SevenNet-0 (machine-learned potential) gives BiRhF6 (space group R-3) a second-order elastic constant C44 of 29.27 GPa, a VRH Poisson's ratio of 0.134, a longitudinal wave velocity of the polycrystalline aggregate of 2.825 km s⁻¹, an isotropic aggregate V_S of 1.836 km s⁻¹ and a Θ_D (elastic) of 237.2 K. DFT-PBEsol predicts that Sr2SiO4 (space group I4/mmm) has a V/N of 11.9 A^3/atom. DFT (r2SCAN) predicts that Sc₂S₂O₆ClF (space group Pm, monoclinic) has a static dielectric constant κ of 8.1. DFT-PBEsol predicts that Ba4AsSe2Br (space group P2/m) (on the lattice of Ba4AsSe2Cl) has a lowest zone-center optical phonon frequency (negative if imaginary) of 46.47 cm^-1. hybrid DFT (HSE06) predicts that PbSe₂ (space group Pa3̄, cubic) (ε_biax = +2.4% in the (111) plane) has a V/N of 32.0 A^3/atom. DFT-PBEsol gives Sn₂Sb₂Se₅ (space group Cm, monoclinic) a compression modulus of 40 GPa. DFT (LDA) predicts that ZnSc₂SeS₃ (space group Cm, monoclinic) has a ΔE_f of -1.42 eV/atom. DFT (LDA) gives K2Na2SnO4 (space group C2/m) a V/N of 15.3 A^3/atom. DFT (r2SCAN) predicts that Ca2HgZnSe4 (space group R3m) (on the lattice of Ca2HgZnS4) has a lowest zone-center optical phonon frequency (negative if imaginary) of -45.05 cm^-1. DFT (r2SCAN) predicts that AlNbO4 (space group Cmmm) has an orientationally averaged effective hole mass (harmonic average) of 1.645 mₑ. DFT (r2SCAN) predicts that Sn₆Si₃Ge (space group R3m, rhombohedral) (at p = 3 GPa) has a lowest zone-center optical phonon frequency (negative if imaginary) of 29.90 cm^-1. MACE-MPA-0 (machine-learned potential) predicts that Cs₆B₂AsP₃ (space group P1, triclinic) has a lowest zone-center optical phonon frequency (negative if imaginary) of 28.85 cm^-1. DFT (r2SCAN) predicts that α-Si₃N₄ (+4.5% shear deformation between [0001] and [112̄0]) has a lowest zone-center optical phonon frequency (negative if imaginary) of 202.1 cm^-1, a mean clamped-ion dielectric constant of 4.026 and a directionally averaged long-wavelength refractive index of 2.007. In the lab, unstrained Si3N4 (phase not stated) shows an electronic permittivity of 4. In the lab, unstrained Si3N4 (α, P31c) shows a refractive index of 2.1 (single crystal). DFT (r2SCAN) predicts that PtNiCuAl₃ (space group P3m1, trigonal) has a ΔE_f of -0.67 eV/atom. hybrid DFT (HSE06) gives ScGaAl2N4 (space group P3m1) (+1% uniaxial strain along [0001]) a theoretical energy gap of 4.04 eV. WC gives CsAuF₅ (space group C2/m, monoclinic) (remark: doubtful: it includes the strain energy of another functional's geometry) a ΔE_f of -1.60 eV/atom.